Simulation summary

Within DFT-HSE06, the (110) surface of PbPo (Fm-3m) (11.6 Å film) (remark: doubtful: it includes the strain energy of another functional's geometry) is found to have a surface formation energy of 0.35 J/m².
The (010) face of Hf₂ZrIrAu₂Al₃ (Amm2) (thickness t = 17.5 Å) was studied in TM (remark: doubtful: it includes the strain energy of another functional's geometry), where its surface formation energy equals 2.24 J/m².
Within EAM (force field), the (100) face of MgZr (P4/nmm) (thickness t = 9.2 Å) is found to have a surface formation energy of 1.18 J/m².
The (100) surface of AgInSe2 (Pna21) (14.6 Å film) was studied in DFT-PBEsol, where its surface formation energy equals 0.30 J/m².
The (110) surface of NiWO4 (P2/c) (10.6 Å film) was studied in MACE-MPA-0 (machine-learned potential) (remark: not the ground state), where its surface formation energy equals 0.91 J/m².
Within DFT-HSE06, the (001) face of wolframite-type GaTaO₄ (P2/c) (thickness t = 5.0 Å) is found to have a surface formation energy of 1.27 J/m².
The (100) face of Na₂BaSiSe₄ (I4̄2m) (thickness t = 3.7 Å) was studied in DFT-r2SCAN, where its surface formation energy equals 0.39 J/m².
Within WC, the (110) face of TiTe₄ (P4/mcc) (thickness t = 18.2 Å) (remark: doubtful: it includes the strain energy of another functional's geometry) is found to have a surface formation energy of 0.29 J/m².
The (110) face of ZnBr₂ (I4̄2d) (thickness t = 6.1 Å) was studied in SOGGA (remark: doubtful: it includes the strain energy of another functional's geometry), where its surface formation energy equals 0.22 J/m².
The (100) surface of BaMg2Si2 (I4/mmm) (6.9 Å film) was studied in vdW-DF-cx (remark: doubtful: it includes the strain energy of another functional's geometry), where its surface formation energy equals 1.19 J/m².
The (101̄0) face of Sc₃Rh₂PdGa₃ (P6̄2m) (thickness t = 18.6 Å) was studied in r²SCAN+SOC (remark: doubtful: it includes the strain energy of another functional's geometry), where its surface formation energy equals 1.80 J/m².
The (100) face of MgZn₂Se₂Te (Imm2) (thickness t = 8.3 Å) was studied in HISS (remark: doubtful: it includes the strain energy of another functional's geometry), where its surface formation energy equals 0.34 J/m².